DFT results

compound, symmetry, functional, MLIP-optimized volume [Å^3/atom], E_form (relaxed and evaluated with an ML potential) [eV/atom], energy above hull (E_hull) from relaxation with only a machine learning interatomic potential [meV atom⁻¹]
LuB2C4, Pbam, "a learned potential, which relaxed it where DFT didn't", 9.64, -0.187, 191